{"formula": "Cs3Li2ZnPSeS", "sg": "Pmn21", "case": "without spin polarization", "xc": "rev-vdW-DF2", "formation energy per atom [eV per atom]": -0.95}
{"formula": "Li6Ag4Cd2In7AsSe4S16", "sg": "I-4", "xc": "r²SCAN+rVV10", "crystal density [g/cm³]": 4.23, "energy above the convex hull of competing phases [meV per atom]": 53, "cohesive energy [eV per atom]": 3.45}
{"formula": "Mg3Si2", "sg": "P4/mbm", "case": "N interstitial (N_i)", "xc": "r2SCAN", "binding energy E_b of one inserted N atom [eV]": 0.99, "relaxation volume Ω_rel of an interstitial nitrogen atom [Å³]": 5.0, "net spin moment change of the simulation cell after inserting one nitrogen atom [μ_B]": 0.00}
{"formula": "CuNi2O4", "sg": "Fd-3m", "case": "(111)-oriented surface", "xc": "r2SCAN", "surface energy [J m⁻²]": 1.29}
{"formula": "Be3N4Te", "sg": "I-42m", "xc": "r2SCAN", "calculated energy band gap [eV]": 2.76}
{"formula": "Ca2MgTe3", "sg": "P63/mmc", "xc": "r2SCAN", "ε_elec from r2SCAN": 6.37}
{"formula": "In3Se2S", "sg": "Pnnm", "xc": "r²SCAN+rVV10", "crystal density [g/cm³]": 5.83, "energy above the convex hull of competing phases [meV per atom]": 15, "cohesive energy [eV per atom]": 3.39}
{"formula": "La5Al3Ti3O18", "sg": "C2/m", "case": "(111)-oriented surface", "xc": "r2SCAN", "surface energy [J m⁻²]": 1.38}